Computed values

We ran DFT-LDA on the (110) surface plane of zincblende GaSb (13.0 Å film) (remark: doubtful: it includes the strain energy of another functional's geometry) and found that its specific surface energy is 0.65 J/m².
We ran DFT-LDA on Ga_Si in low quartz (SiO2) (1 in 9) and found that its net spin magnetic moment per cell is 1 μB and its maximum local spin moment is 0.198 μB.